Simulation summary

At the MACE-MPA-0 (machine-learned potential) level, Cl8CuLi6 (Fm-3m) shows a bulk modulus of 32 GPa.
At the SevenNet-0 (machine-learned potential) level, LiNbS2 (P-6m2) (-1.5% biaxial strain in the (0001) plane) shows an energy relative to the unstrained cell of 2.295 meV/atom and a mean in-plane stress, positive in tension of -1.597 GPa.
At the PBE+D3(BJ) level, MoReSe4 (P-6m2) shows a formation energy of -0.39 eV/atom.
According to PBE+D3, B2NP (Cm) has a volume of 9.8 Å³/atom.
At the PBE+U level, CaVOF4 (Fdd2) shows a formation energy of -3.41 eV/atom.
According to HSE06@PBE, SSeZn2 (P-4m2) (P-4m2 ordered phase, 67% dissimilar pairs) has a calculated band gap of 2.73 eV.
According to GGA-PBEsol, NbO4W (Cmmm) (uniaxial strain ∥ [100]: +0.75%) has a lattice constant a of 7.035 Å, a lattice constant b of 7.043 Å, a lattice constant c of 2.758 Å, a density of 8.281 g/cm³, a mean distance to the nearest neighbour of 1.997 Å and a shortest distance from W to its first shell of neighbours of 1.967 Å.
At the GGA-PBE level, IrTe2 (P-3m1) (+2.25% uniaxial strain along [11-20]) shows a density of states within about 0.2 eV of the Fermi level of 0.582 states/eV per atom and a mean Fermi velocity of 5.744 10⁵ m/s.
At the LDA level, a two-dimensional crystal of Bi4GeS8Sn shows a hole mass (harmonic mean over directions) of 0.717 m_e.
At the MACE-MPA-0 (machine-learned potential) level, Pb3Zn (P6_3/mmc) shows an energy relative to the Fm-3m structure of -13.44 meV/atom.
At the GGA-PBEsol level, Ag5CuSn2 (Pmm2) shows a lowest optical phonon at the zone centre (negative if imaginary) of 61.20 cm⁻¹.
At the MS2 level, WCS (C2/m) shows a density of states within about 0.2 eV of the Fermi level of 0.391 states/eV per atom.
At the GGA-PBEsol level, HfNiSi (F-43m) shows a volume of 15.6 Å³/atom.
According to MACE-MPA-0 (machine-learned potential), MgSe2Zn (P3m1) (uniaxial strain ∥ [1-100]: -0.5%) has a volume of 25.5 Å³/atom.
According to LDA, lithium niobate-type FeO3Ti ((0001) plane strained biaxially by +0.75%) has a largest spin moment on one atom of 3.749 μB. In the lab, unstrained FeO3Ti (ilmenite, R-3) shows an ordered moment of 4 μB (for Fe).
According to PBE+D3(BJ), S7SeSn3Ti (P3m1) (uniaxial strain ∥ [1-100]: -1.6%) has a mean transverse strain of 0.397 %.
According to LDA, GaO6Sc3 (R3) (uniaxial strain ∥ [1-100]: +2.4%) has an energy relative to the unstrained cell of 4.190 meV/atom and a uniaxial stress, positive in tension of 5.327 GPa.
At the PBE+D3(BJ) level, As2In5PSb2 (R3m) (at 1 gigapascals) shows a volume of 30.2 Å³/atom.
According to PBE+D3(BJ), InAl3Sb4 (Pmm2) (-1.5% biaxial strain in the (100) plane) has an energy relative to the unstrained cell of 4.484 meV/atom and a mean in-plane stress, positive in tension of -1.577 GPa.
According to LDA, pyrargyrite silver thioantimonite (R3c) ((0001) plane strained biaxially by -1.2%) has a calculated band gap of 0.16 eV. When unstrained Ag3SbS3 (R3c) is measured, the band gap is 1.9 eV (approximate).
According to GGA-PBE, Ag6BiSbO8 (P2) (on the lattice of Na6BiSbO8) (remark: doubtful) has a density of states within about 0.4 eV of the Fermi level of 0.422 states/eV per atom.
At the PBE+U level, F6Fe2Hg (P4_2/mnm) shows a lattice constant a of 4.972 Å and a lattice constant c of 10.38 Å.
At the GGA-PBEsol level, PbS2Sb (P6_3/mmc) shows a calculated band gap of 0.00 eV.
According to MACE-MPA-0 (machine-learned potential), GeRu2Si (P4/mmm) ((110) plane strained biaxially by -1%) has an energy relative to the unstrained cell of 3.286 meV/atom and a mean in-plane stress, positive in tension of -4.101 GPa.